Calculated properties

compound	space group	method	average electron effective mass [m_e]
Cd3Sc3P3SeS2	Cm	LDA	0.22
monoclinic AlNbO4 (aluminum niobium oxide)	P2/c	GGA-PBEsol	1.34